Simulation summary

When Li14Mn2O9 (P-3) is calculated with HSE06, the V/N is 9.3 Å^3/atom.
We ran r²SCAN on Nb2MoIr3Co6 (Pmmm) (under biaxial strain of -2.4% in the (001) plane) (remark: doubtful) and found that its V/N is 12.6 Å^3/atom.